Simulation summary

| compound | case | theory | remark | result |
|---|---|---|---|---|
| the reaction Ni(Me-amd)* → Ni* + Me-amd* on Al/Ni-terminated NiAl(110) precovered with 4.3 CN per nm² | 0.94 nm² cell, Me-amd: N,N'-dimethylacetamidinate | harmonic transition-state theory on r2SCAN+rVV10//rev-vdW-DF2 | the same calculation in rev-vdW-DF2 missed its lab check on clean surfaces' barriers; the layer rearranges into a higher form than its reference, and a lower one may exist; the saddle has no imaginary mode on a rigid slab; the search may have missed a lower arrangement of the layer | log₁₀(k_−1/s⁻¹), reverse step, per site with θ = 1 for each reacting adsorbate, T = 300 °C 5.2 |
| aqueous conversion of [TaF(OH)5]⁻ (octahedral, singlet) to [TaF(OH)5(H2O)]⁻ (pentagonal bipyramidal, singlet) | H₂O(l) used to balance the equation | ωB97M-V/SMD//B3LYP-D4 with 12 explicit outer waters and a learned potential's vibrations | not checked against measurements; unsure by about 10 kJ/mol | ΔG⦵ at 25 °C 27.0 kJ mol⁻¹ |
| Si on Se's site in free-standing monolayer InSe | - | rev-vdW-DF2 | such values missed their lab check | E(2+/+) - E_VBM -0.39 eV; E_CBM - E(2+/+) 1.85 eV; defect level ε(+2/+1) with respect to the vacuum level -6.55 eV; E(+/0) - E_VBM 0.04 eV; E_CBM - E(+/0) 1.42 eV; defect level ε(+1/0) with respect to the vacuum level -6.12 eV |
| gaseous Te(vinyl) | name: vinyltellurium | PBE0-D3(BJ)//ωB97X-D3(BJ) | not checked against measurements | vertical IE 8.23 eV; adiabatic IE 8.20 eV; E(neutral) − E(anion) with both at the neutral equilibrium geometry 1.83 eV; adiabatic electron affinity 1.89 eV; vertical detachment energy (VDE) of the anion 1.89 eV |